Calculated properties

- MgCd2P2 (P-3m1): NEVPT2 E(⁴T_1(F)) of Co²⁺ 0.94 eV, d–d excitation energy to the ⁴T_1(P) state of Co(II) 2.34 eV
- half-Heusler LiZnAs: NEVPT2 E(⁴T_1(F)) of Co²⁺ 0.72 eV, d–d excitation energy to the ⁴T_1(P) state of Co(II) 2.25 eV
- orthorhombic ZnSiN2 (Pna2_1, no. 33): NEVPT2 E(⁴T_1(F)) of Co²⁺ 0.93 eV, d–d excitation energy to the ⁴T_1(P) state of Co(II) 2.44 eV
- chalcopyrite CdSiP2: NEVPT2 E(⁴T_1(F)) of Co²⁺ 0.93 eV, d–d excitation energy to the ⁴T_1(P) state of Co(II) 2.40 eV
- chalcopyrite ZnSiP2: NEVPT2 E(⁴T_1(F)) of Co²⁺ 1.15 eV, d–d excitation energy to the ⁴T_1(P) state of Co(II) 2.50 eV
- hexagonal ZnTe (P6_3mc, no. 186): NEVPT2 E(⁴T_1(F)) of Co²⁺ 0.7 eV, d–d excitation energy to the ⁴T_1(P) state of Co(II) 2.27 eV
- Zn2PCl (I-42d, no. 122): NEVPT2 E(⁴T_1(F)) of Co²⁺ 0.7 eV, d–d excitation energy to the ⁴T_1(P) state of Co(II) 2.27 eV
- Zn2Ge2AsP3 (C2): NEVPT2 E(⁴T_1(F)) of Co²⁺ 1.14 eV, d–d excitation energy to the ⁴T_1(P) state of Co(II) 2.50 eV